Calculated properties

* silver grain-boundary diffusion along the CSL Σ5 (210)[001] symmetric tilt boundary in face-centred cubic iridium: GGA-PBEsol (remark: the same calculation in r2SCAN missed its lab check) Q along [001] (formation + migration) 3.45 eV, Q along [1-20] (formation + migration) 3.56 eV, activation energy difference relative to bulk diffusion, along the easiest direction -0.96 eV, activation enthalpy of s·δ·Dgb relative to volume diffusion, lowest-energy direction -1.94 eV
* zinc diffusion in bulk face-centered cubic rhodium: r²SCAN (remark: this method missed its lab check) overall diffusion activation energy (migration plus any defect formation) 3.48 eV
* Si diffusion along the coincidence interface of Cu(111) with β-Si3N4(0001), matched at 9:1 surface cells, rotated by 0°, Si3N4 strained by -0.3% and -0.3%: GGA-PBEsol (remark: the same calculation in r2SCAN missed its lab check; an idealized interface) Q along [-101] (formation + migration) 1.83 eV, Q along [1-21] (formation + migration) 1.83 eV
* Ti diffusion in bulk Al: RPBE (remark: the same calculation in r2SCAN missed its lab check) overall diffusion activation energy (migration plus any defect formation) 2.06 eV
* F diffusion along the Σ17 (530)[001] symmetric tilt grain boundary in bcc W: RPBE (remark: the same calculation in r2SCAN missed its lab check) Q along [001] (formation + migration) 0.62 eV, Q along [3-50] (formation + migration) 1.68 eV, activation energy difference relative to bulk diffusion, along the easiest direction -0.52 eV, activation enthalpy of s·δ·Dgb relative to volume diffusion, lowest-energy direction -3.32 eV
* diffusive transport of fluorine along the Ir(111)/TiN(111) coincidence interface (TiN terminated by N), matched at 16:13 surface cells, rotated by 13.9°, TiN strained by 0.8% and 0.8%: r²SCAN (remark: this method missed its lab check; an idealized interface) Q along [-101] (formation + migration) 1.76 eV, Q along [1-21] (formation + migration) 1.76 eV, activation energy difference relative to bulk diffusion, along the easiest direction -1.18 eV, activation enthalpy of s·δ·Dgb relative to volume diffusion, lowest-energy direction -4.55 eV
* Ti diffusion along the coincidence interface of Cu(111) with N-terminated TiN(111), matched at 4:3 surface cells, rotated by 30°, TiN strained by -2.4% and -2.4%: RPBE (remark: the same calculation in r2SCAN missed its lab check; an idealized interface) Q along [-101] (formation + migration) 1.89 eV, Q along [1-21] (formation + migration) 1.89 eV, activation energy difference relative to bulk diffusion, along the easiest direction 0.27 eV, activation enthalpy of s·δ·Dgb relative to volume diffusion, lowest-energy direction -2.58 eV
* Si diffusion along the Σ13 (510)[001] symmetric tilt grain boundary in bcc Mo: GGA-PBEsol (remark: the same calculation in r2SCAN missed its lab check) Q along [001] (formation + migration) 2.45 eV